Calculated properties

HSE06 with spin–orbit coupling run on Al0.125Ga0.875As/GaAs0.5625P0.4375 on GaAs(001) finished: conduction-band offset (GaAs0.5625P0.4375 minus Al0.125Ga0.875As) = 0.183 eV, valence-band offset (Al0.125Ga0.875As minus GaAs0.5625P0.4375) = 0.0495 eV, calculated Eg(Al0.125Ga0.875As) = 1.44 eV, calculated Eg(GaAs0.5625P0.4375) = 1.67 eV